First-principles data

GaAl3PAs3 in Cm, on the lattice of GaAl3PSb3 by DFT-PBEsol => minimum optical phonon frequency ω_min at the Γ point (imaginary modes negative) 76.32 cm⁻¹
cubic ScSeCl in #216 by DFT-r2SCAN => calculated E_g (direct) 1.765 eV